Crystal; Space group; Method; Remark; Lowest optical phonon frequency at Γ (imaginary shown as negative) [cm⁻¹]
Sc₂ZnSb₄; P4̄m2; PET-MAD-S 1.6 (machine-learned potential); -; 55.95
MgHgZn3S5; Imm2; PET-MAD-S 1.6 (machine-learned potential); -; 26.31
LiZrCoSi; F-43m; HSEsol; -; 235.4
PtCd8; I4/mmm; PBEsol; -; 54.60
Mo₃W₃Sn₂; R3̄; PBEsol; -; 90.50
Cr₄VSe₈; P3̄m1; SevenNet-l3i5 (machine-learned potential); -; -89.05
Fe2Co3Pt2Ni; Pmm2; MACE-MPA-0 (machine-learned potential); -; -70.46
Zn₂SnPbW₂O₁₂; P3̄; PET-MAD-S 1.6 (machine-learned potential); -; 61.57
HfNb₅AlN₇; I4mm; MACE-MPA-0 (machine-learned potential); -; -136.3
SnCdS₂; P3̄m1; PET-OMat-S (machine-learned potential); -; 37.58
Mg₅Pt₃; Cmmm; PET-MAD-S 1.6 (machine-learned potential); -; 54.89
Ti₅FeZn₄; P4/mmm; SevenNet-l3i5 (machine-learned potential); doubtful: it relaxed to a cell whose proportions differ from the given one's by over 8%; -65.84
Sc₈VCu₂; C2/m; MACE-MPA-0 (machine-learned potential); -; 63.54
AgZnBi; C2/m; HSE06; -; 38.47
Hg₃Zn₅S₅Se₃; P3m1; MACE-MPA-0 (machine-learned potential); -; 14.21
V3CoN2; P63/mmc; SevenNet-0 (machine-learned potential); -; -76.40